First-principles data

Calculations on Au2In6Sn [P-3m1] (P3m1 order with 33% unlike pairs) with LAK yield a theoretical Eg of 0.00 eV.

With PBEsol, we obtain for CdNi2O4 [Fd-3m] a theoretical Eg of 0.00 eV.